First-principles data

Task: estimate the r2SCAN with HSE06 band edges result for interstitial Ar in zinc-blende ZnSe (F-43m) (remark: the carriers may be the host's own; a lower state may be missing).
Answer: ZPL energy for electron capture by the +2 charge state 1.59 eV, reorganization energy for electron capture by the q = +2 defect 1.18 eV and classical NMP barrier (e⁻ capture, initial charge state +2) 0.04 eV

Q: What does PBEsol (partly with r2SCAN force constants) + T-matrix and Boltzmann transport give for a W-on-Ga substitution (W<sub>Ga</sub>) in beta-Ga<sub>2</sub>O<sub>3</sub> (C2/m, monoclinic) (octahedrally coordinated Ga site, +2 charge state, 1 unpaired electron, free-carrier scattering excluded, defect density 1×10²⁰ /cm³) (remark: the same calculation in r2SCAN missed its lab check on dopants that give free carriers; leaves out scattering by the defect's spin or reorientation)?
A: The average mass-only phonon-defect scattering rate at 1.5 THz is 2.1 ns⁻¹, the average mass-only phonon-defect scattering rate at 2 THz is 13 ns⁻¹, the average mass-only phonon-defect scattering rate at 3 THz is 75 ns⁻¹, the average mass-only phonon-defect scattering rate at 4 THz is 48 ns⁻¹ and the average mass-only phonon-defect scattering rate at 6 THz is 22 ns⁻¹.

Task: estimate the TASK result for an O vacancy with 2 N in place of 2 O beside it near the interface of Al2O3 on Si(001) (a-Al<sub>2</sub>O<sub>3</sub> region, 0.2 Å from interface 1 (top face of Si(001) facing Al<sub>2</sub>O<sub>3</sub>)) (remark: one site in one model; a metastable level in HSE06; its rebonding leaves an atom further out short of a bond; its depth differs with its charge; the same calculation in HSE06 missed its lab check).
Answer: E<sub>t</sub> − E<sub>v</sub> (+1/0), Si 0.16 eV and E<sub>t</sub> − E<sub>v</sub> (0/-1), Si 0.24 eV

Q: What does binary-encounter-Bethe (BEB) theory on G0W0 levels//ωB97X-D3(BJ) give for gaseous EtOH (name: ethanol) (remark: not checked against measurements)?
A: The electron energy E<sub>max</sub> at peak ionization cross section is 81 eV.

Task: estimate the RPBE//rev-vdW-DF2 result for the reaction N<sub>2</sub>H<sub>4</sub>* → 2 NH<sub>2</sub>* on Mo(110) precovered with 2.3 (EtCp) per nm² (slab area 1.75 × 10⁻¹⁴ cm² per cell) (remark: the clean surface's cell may differ in width).
Answer: coverage-induced shift of the transition-state energy from its clean-surface value, both relative to the gas phase 1.38 eV

Task: estimate the r2SCAN meta-GGA result for cleavage through a sheet of Rh on Cu sites in the (100) plane of Cu (Fm-3m) (3.92 Rh per nm² or 1 per 4 primitive cells of the plane, neutral cell, cut between atomic planes 1.79 Å apart) (remark: not checked against measurements).
Answer: change in the work of rigid separation from the pure host value, per rhodium atom 0.39 eV, maximum traction under rigid separation 25.5 GPa and relative change in peak traction with respect to the pure crystal 8.3 %

Q: What does DD-RSH-CAM give for an Er-on-Ti substitution (Er<sub>Ti</sub>) in tetragonal PbTiO<sub>3</sub> (P4mm, tetragonal) (remark: this method missed its lab check on levels)?
A: The ZPL energy for electron capture by the 0 charge state is 3.38 eV, the reorganization energy for electron capture by the q = 0 defect is 0.88 eV, the avg. phonon energy (e⁻ capture at q = 0) is 48 meV, the S (Huang–Rhys, lower bound) for e⁻ capture at q = 0 is 18.1, the classical NMP barrier (e⁻ capture, initial charge state 0) is 1.79 eV and the free-to-bound emission peak (radiative electron capture, initial q = 0) is 2.50 eV.

Q: What does r2SCAN+rVV10 give for the reaction SiH2Cl2(g) + NH2* → NH(SiH2Cl)* + HCl(g) (exchange with a surface group; the molecule's Si atom gives one of its own H atoms to the leaving group, and takes the surface's) at a surface Ga atom on H/GaN(0001), with the reaction site excluded from the H coverage (fractional H surface coverage 0.75, Ga-H at a neighbouring site, slab supercell with 1.05 nm² surface area per side) (remark: not checked against measurements; the surface rearranged as it relaxed)?
A: The reactant adsorption energy (negative if bound) is -0.67 eV.

Q: What does r2SCAN meta-GGA give for an O atom (bonded to 1 Ga and 3 Zn at 1.87 to 2.15 Å) (the lower in coupling of 2 such) in amorphous gallium-zinc oxide (1:2 Ga:Zn) (melt-quench model no. 5, without defects) (remark: such values missed their lab check; a learned potential made the glass)?
A: The ¹⁷O C_Q is -3.47 MHz and the electric field gradient asymmetry parameter is 0.12.

Task: estimate the HSE06 at r2SCAN's lattice result for a B-on-Mg substitution (B<sub>Mg</sub>) in rock-salt MgO (charge +1, C3v symmetry, local vibrational mode: the highest of 3, 2-fold degenerate) (remark: its lab check passed, but had no case like this).
Answer: ν<sub>harm</sub> 1177 1/cm

Task: estimate the HSE06 on r2SCAN geometries result for an O atom (bonded to 1 In and 3 Zn; 3.17 Å from the defect) at interstitial H (charge -1; as H on metal; nearest metals Zn at 1.7 Å, Zn at 1.8 Å, Zn at 2.9 Å, Zn at 2.9 Å and In at 3.1 Å) in amorphous In-Ga-Zn oxide (In:Ga:Zn = 5:1:6) (remark: such values missed their lab check; a learned potential made the glass; usually not the lowest form at this charge).
Answer: ¹⁷O C_Q 2.57 MHz

Task: estimate the r2SCAN meta-GGA result for a free-standing 0.81 nm diameter [100] nanowire of OsSi (Pm-3m) (12 atoms per repeat, as Os6Si6, 300 K, current along the wire) (remark: not checked against measurements; magnetic here, unlike the bulk, perhaps spuriously; functionals differ widely on its moments; its moments gain little, and may vanish with more k-points).
Answer: conductance in the ballistic limit (Fermi energy shifted by -0.2 eV) 5.21 G₀, conductance in the ballistic limit (Fermi energy shifted by -0.1 eV) 5.98 G₀, conductance in the ballistic limit (Fermi energy shifted by +0.1 eV) 5.49 G₀ and conductance in the ballistic limit (Fermi energy shifted by +0.2 eV) 6.31 G₀

Q: What does r2SCAN ΔSCF on r2SCAN+rVV10 geometries give for a Zr atom (in C9H17N2Zr; bonded to 2 N and 5 C, and to 2 O of the surface) of the adsorbed product of the step O-H* + ZrCp(NMe2)3 → O-Zr(C5H5)(NMe2)2* + HNMe2 on hydroxylated monoclinic HfO<sub>2</sub> (-111) facet with 2.3 terminal OH and 2.3 μ-OH groups per nm² (θ = 0.76 nm⁻²) (remark: not checked against measurements; the product may have lower forms; less sure for a transition metal in a compound)?
A: The shift in Zr 3d5/2 binding energy from Zr bonded to 3 N and 5 C in gas-phase ZrCp(NMe2)3 is 0.64 eV, the initial-state part of the Zr 3d5/2 shift (relative to Zr bonded to 3 N and 5 C in gaseous ZrCp(NMe2)3) is 1.56 eV and the final-state (screening) part of the Zr 3d5/2 shift (relative to Zr bonded to 3 N and 5 C in gaseous ZrCp(NMe2)3) is -0.92 eV.

Q: What does r2SCAN+rVV10 on rev-vdW-DF2 geometries give for an ordered monolayer of the phosphonic acid C11H25O3P (R-PO(OH)2 → RPO3H* + ½ H2, R = undecyl) on bare (110) surface of RuAl (molecules packed at 3.99 per nm², 1 to a cell) (remark: this kind of calculation missed its lab check; r2SCAN+rVV10's magnetism here may be an artefact; such changes were mostly too negative)?
A: The work function shift relative to the uncoated surface is -1.08 eV.

Q: What does r2SCAN meta-GGA give for Rh at an Ta site in a-TaN (mean across local environments, one per site) (remark: not checked against measurements; a learned potential made the glass; only 1 site gave a value; sites were chosen for an easy hop of the host's atom)?
A: The ΔQ relative to Ta self-diffusion (ΔE<sub>m</sub> − E<sub>b</sub>, vacancy mechanism, E<sub>b</sub> > 0 for attraction) is -0.90 eV.

Task: estimate the HSE06 on r2SCAN geometries result for the 12 Zn atoms in amorphous indium-zinc oxide (5:1 In:Zn) (melt-quench model no. 3, without defects) (remark: such values missed their lab check; a learned potential made the glass).
Answer: site-averaged absolute value of C_Q for ⁶⁷Zn (all Zn sites) 18.7 MHz, average absolute nuclear quadrupole coupling constant (C_Q) of ⁶⁷Zn for the 8 sites with 4-fold oxygen coordination 20.6 MHz and average absolute nuclear quadrupole coupling constant (C_Q) of ⁶⁷Zn for the 4 sites with 5-fold oxygen coordination 15.1 MHz

Task: estimate the HSE06 at r2SCAN's lattice result for a complex of an O-site vacancy and H at an interstitial site (V<sub>O</sub>–H<sub>i</sub>) in bixbyite Y<sub>2</sub>O<sub>3</sub> (charge +1, C1 symmetry, local vibrational mode: the highest of 3) (remark: the H fills the vacancy).
Answer: ν<sub>harm</sub> 1082 1/cm

Task: estimate the optB88-vdW//rev-vdW-DF2 result for the reaction H2* → 2 H* on Ni/Si-terminated NiSi(111) precovered with 1.9 (EtCp) per nm² (slab area 1.54 × 10⁻¹⁴ cm² per cell) (remark: the same calculation in rev-vdW-DF2 missed its lab check on clean surfaces' barriers; the clean surface's cell may differ in width; it binds differently on the clean surface).
Answer: coverage-induced shift of the transition-state energy from its clean-surface value, both relative to the gas phase 0.06 eV

Q: What does r2SCAN+rVV10 give for the etch step (*N)2(*NH)Si(OH) + H2O(g) → (*N)(*NH)Si(OH)2 + *NH (H2O breaking the Si-N back bond (to *N)) on Si<sub>3</sub>N<sub>4</sub> (amorphous, surface NH<sub>2</sub>: 4.3 nm⁻², surface NH: 4.3 nm⁻²) (reacting Si: initial d(Si-O) = 1.64 Å, d(Si-N) = 1.71, 1.79, 1.86 Å, 1.86 Å bond broken, 1.16 nm² supercell) (remark: one patch of a glass that a learned potential made; one site of one small amorphous model; the surface is metastable, as it has a lower form; so low a frequency is only rough)?
A: The lower bound on the magnitude of the TS imaginary frequency is 154 1/cm.

Q: What does ωB97X-D3(BJ) give for the first-order saddle point on the gas-phase protolysis pathway from Ta(NH<sub>2</sub>)Br<sub>4</sub> + NH<sub>3</sub> to Ta(NH<sub>2</sub>)<sub>2</sub>Br<sub>3</sub> + HBr (spin multiplicity 1, reaction step 2/2)?
A: The r_H–Br (bond formed during the reaction) is 1.62 Å and the H-Br Mayer bond order (bond formed by the reaction) is 0.68.

Q: What does HSE06 on r2SCAN geometries give for the recoil ejection of MoO2 from the surface of one-layer MoS<sub>2</sub> with 2.9 S atoms per nm² replaced by O (MoO<sub>2</sub> kicked as a unit along the outward surface normal, shared ligands included, bound by 4 Mo-S and 4 O-Mo bonds, Mo 1.66 Å below the topmost atom, 1.40 nm² supercell, T = 0 K) (remark: not checked against measurements)?
A: The unrelaxed removal energy of neutral MoO<sub>2</sub> (all atoms fixed) is 16.86 eV.

Q: What does LAK on r2SCAN geometries give for InN in the P63mc structure containing 4.5×10²⁰ tellurium impurities per cubic centimeter on 1.39% of the nitrogen lattice positions (periodic dopants in the neutral charge state, lattice vectors of the r2SCAN-relaxed undoped host, spin-orbit effects omitted) (remark: the same calculation in HSE06 missed its lab check)?
A: The calculated dopant-induced band-gap change ΔE<sub>g</sub> between host-derived band edges is 0.007 eV.

Task: estimate the DD-PBE0 on HSE06 geometries result for a complex of a B-on-Si substitution and a B-on-Si substitution (B<sub>Si</sub>–B<sub>Si</sub>) in zinc-blende SiC (3C polytype, charge -1, spin 1/2, about Cs symmetry, nucleus: C with 1 B at 1.67 Å and 2 Si at 1.87 Å, with the most spin).
Answer: carbon-13 contact hyperfine coupling 63.5 MHz, ¹³C anisotropic hyperfine parameter b (A∥ = a + 2b) 51.7 MHz and spin density integrated over the atom's Voronoi cell 0.573 electrons

Task: estimate the PBEsol on HSE06 geometries result for a complex of a Sb-on-Ge substitution and a Ge-site vacancy (Sb<sub>Ge</sub>–V<sub>Ge</sub>) in argutite (GeO<sub>2</sub>) (charge -2, spin 1/2, about C1 symmetry, nucleus: Sb with 6 O at 1.86 to 2.04 Å, part of the defect, 4.44 Å from the atom with the most spin).
Answer: spin density integrated over the atom's Voronoi cell 0.000 electrons